First-principles data

titanium orthosilicate (TiSiO₄) (space group C2, no. 5) | PBEsol | calculated band gap 3.54 eV